First-principles data

Compound & Functional & Saturation magnetisation μ_0M_s [T] \\
\hline
barysilite (Pb$_{8}$MnSi$_{6}$O$_{21}$) & r2SCAN+U & 0.11 \\